At the PBEsol on HSE06 geometries level, C on N's site next to a vacancy of N in beta-Si3N4 [P63/m] (charge +1, spin 1/2, on the N site with 3 Si at a mean 1.74 Å and the N site with 3 Si at a mean 1.74 Å, about C1 symmetry, nucleus: N with 3 Si at 1.73 to 1.74 Å, 2.89 Å from the atom with the most spin) (remark: this charge is never the stable one) shows an a_iso(¹⁴N) of 3.74 MHz, a ¹⁴N anisotropic hyperfine constant b (A∥ = a + 2b) of 1.36 MHz, a ¹⁴N nuclear quadrupole coupling constant of -2.09 MHz and a Voronoi spin population of the atom of 0.025 electrons. According to PBEsol on HSE06 geometries, a N-site vacancy in wurtzite GaN [No. 186] (charge +2, spin 1/2, about C3v symmetry, nucleus: N with 4 Ga at 1.89 to 1.98 Å, 1.89 Å from the atom with the most spin, mean of 6 alike) (remark: this charge is never the stable one) has an a_iso(¹⁴N) of 3.70 MHz, a ¹⁴N anisotropic hyperfine constant b (A∥ = a + 2b) of 1.23 MHz, a ¹⁴N nuclear quadrupole coupling constant of 0.58 MHz and a Voronoi spin population of the atom of 0.025 electrons.